Task: estimate the r²SCAN+rVV10 result for the band of the antisymmetric deformation of GeH3 bonded to Ge (2 modes per cell) at the reacting site after the step Ge2H6(g) → Ge2H5* + H* (at two bonded surface atoms (bare Si and bare Si)) on otherwise H-terminated Si(110) (slab model with a cell area of 1.3 nm²) (remark: the product may have lower forms).
Answer: harmonic band position averaged over modes with intensities as weights 884 cm⁻¹ and ω_harm (D in place of H) 628 cm⁻¹

Task: estimate the r²SCAN+rVV10 result for the band of the antisymmetric deformation of CH3 bonded to N (4 modes per cell) at the reacting site after the step O-HfCl3* + Me2NNH2 → O-HfCl2(NHNMe2)* + HCl (earlier: HfCl4 binds at O-H and loses Cl as HCl) on (101)-oriented alpha-cristobalite SiO₂ with 4.9 Q3 Si-OH surface sites per nm² (slab model with a cell area of 1.6 nm²) (remark: such values missed their lab check in r2SCAN+rVV10; the product may have lower forms).
Answer: harmonic band position averaged over modes with intensities as weights 1488 cm⁻¹ and ω_harm (D in place of H) 1073 cm⁻¹

Task: estimate the r²SCAN+rVV10 result for the band of the N-C stretch of CH2 bonded to C and N (mixed with the rock of CH3 bonded to C; the 2nd highest in wavenumber of 4 such; one mode per cell) at the reacting site after the step Hf(NEtMe)4 → Hf(NEtMe)3* + NEtMe* on clean β-Si₃N₄(0001) surface (slab model with a cell area of 1.5 nm²) (remark: such values missed their lab check in r2SCAN+rVV10; the product may have lower forms).
Answer: harmonic vibrational frequency 1029 cm⁻¹

Task: estimate the DFT-PBEsol result for the band of the symmetric Mo-N stretch of N bonded to two C and two Mo (mixed with the motion of the slab's own bonds; one mode per cell) at the reacting site before the step NMe2* → MeN=CH2* + H* (earlier: NMe2 is adsorbed alone) on pristine Mo(110) (slab model with a cell area of 1.1 nm²) (remark: such values missed their lab check in r2SCAN+rVV10).
Answer: harmonic vibrational frequency 319 cm⁻¹